Q: What does HSE06 give for Ga2BiP (space group I-42d)?
A: The computed Eg^dir is 0.55 eV and the bandgap calculated with spin–orbit coupling (SOC) is 0.26 eV.

Task: estimate the r2SCAN+U result for Zn2V4O9 (space group C2/c).
Answer: volume per atom 10.3 Å³/atom